First-principles data

* triclinic Bi2Pd2Sr [P-1], neutral Sr_{Bi} center (4-fold site), pure-element reservoirs, 30-atom supercell: r2SCAN formation enthalpy -0.4 eV
* triclinic As6In7Sb [P1], Sn_{As} center (site 5 of 6), on 1 of 12 sublattice sites: r2SCAN calculated gap between the highest occupied and lowest unoccupied levels 0.000 eV
* rhombohedral CdHgTe5Zn3 [R3m]: r2SCAN me* 0.08 m₀
* Sr2P [Fd-3m]: HSE06 mean density of states in a window of roughly ±0.4 eV centred on EF 0.361 states/eV per atom
* tetragonal Al4Co5Ti [P4/mmm], neutral Ti_{Al} center (next to 5 Al, 8 Co and 1 Ti), pure-element reservoirs, 40-atom supercell: N12 (remark: doubtful: it includes the strain energy of another functional's geometry) formation enthalpy 0.6 eV
* orthorhombic Al5BaNiPt [Imm2]: SevenNet-0 (machine-learned potential) (remark: without LO-TO splitting) highest-frequency Γ mode without LO–TO splitting 412 1/cm
* tetragonal AgMg5Rh [P4/mmm], neutral Ag_{i} center, pure-element reservoirs, 28-atom supercell: mBEEF (remark: doubtful: it includes the strain energy of another functional's geometry) formation enthalpy -0.9 eV
* tetragonal magnesium selenide [P42/mnm], Bi_{Se} center, on 1 of 16 sublattice sites: HSE06 substitution energy 3.7 eV
* tetragonal CCo2NiSc [P4/mmm], neutral V_{C} center, pure-element reservoirs, 30-atom supercell: SOGGA (remark: doubtful: it includes the strain energy of another functional's geometry) formation enthalpy -0.2 eV
* VCo3 [Pm-3m]: optPBE-vdW mean density of states in a window of roughly ±0.4 eV centred on EF 0.993 states/eV per atom
* cupric sulfate, neutral V_{Cu} center in a sheet, supercell size: 24 atoms: PBEsol+SOC total spin moment ms of the cell 0.999 Bohr magnetons, maximum site-projected spin moment 0.534 Bohr magnetons, magnitude of the largest atomic orbital magnetic moment 0.061 Bohr magnetons
* BaLa2Pt [R-3m]: PET-MAD-S 1.6 (machine-learned potential) single-crystal elastic constant C44 4.97 GPa, Voigt-Reuss-Hill Poisson ratio ν_VRH 0.331, longitudinal sound speed in the polycrystalline material 2.237 km s⁻¹, polycrystalline shear wave velocity 1.125 km s⁻¹, θD from elastic constants 108.7 K
* D03 Fe3Ga, Sc_{Fe} center (next to 8 Fe), on 1 of 24 sublattice sites: SevenNet-l3i5 (machine-learned potential) substitution energy 0.3 eV
* tetragonal CaMg4Pd2 [P42/mnm], Sn_{Mg} center, on 1 of 16 sublattice sites: SG4 mean density of states in a window of roughly ±0.4 eV centred on EF 0.412 states/eV per atom
* rhombohedral Co2Sn4Zn (10-11) surface [R-3m], slab thickness = 10.8 Å: HSE06 calculated band-gap energy 0.0 eV
* monoclinic Co3Fe2Ni4 (0 0 1) surface [C2/m], slab thickness = 10.5 Å: HSE06 mean density of states in a window of roughly ±0.2 eV centred on EF 0.322 states/eV per atom, spin polarization around the Fermi energy -15.72 %, maximum site-projected spin moment 3.394 Bohr magnetons
* tetragonal Mo3Ni4V8W [I4/mmm]: r2SCAN (remark: doubtful: the cell and its end members may not have kept one structure) ΔE_mix vs. P4/mmm V2MoNi and P4/mmm V2WNi 0.095 meV per atom
* orthorhombic Cu3Pd5 [Cmmm]: HSE06 mean density of states in a window of roughly ±0.4 eV centred on EF 0.516 states/eV per atom
* orthorhombic diantimony tritelluride (1 1 0) surface [Fdd2], slab thickness = 9.5 Å: HSE12 calculated band-gap energy 1.0 eV [experiment: bulk Sb2Te3 (tetradymite, R-3m): band gap = 0.3 eV (298 K)]
* rhombohedral Cl2KTl [R-3m]: HSE06 calculated maximum bandgap in the neighbourhood of the Fermi energy 4.680 eV, calculated gap between the highest occupied and lowest unoccupied levels 4.680 eV
* ScCu4P2 [R-3m], (11-20) surface, 7.8 Å film: r2SCAN+rVV10 calculated band-gap energy 0.0 eV
* trigonal C4MoNbSi2 [P3m1], Sb_{Si} center (site 1 of 2), on 1 of 8 sublattice sites: r2SCAN a 3.183 Å, c lattice constant 11.20 Å, mean dopant–neighbour distance over the 4 closest atoms 2.122 Å, change in average atomic volume 2.524 %
* tetragonal InIr2Mg [P4/mmm], neutral Ir_{In} center, pure-element reservoirs, 32-atom supercell: r2SCAN formation enthalpy 1.6 eV
* cubic InMnV6 [Pm-3], Zn_{Mn} center, on 1 of 4 sublattice sites: HSE06 substitution energy -1.9 eV